Computed values

Crystal  Symmetry  Method  Theoretical E_gap [eV]
tetragonal Tl₄NiPtBr₈  No. 139  HSE06  2.24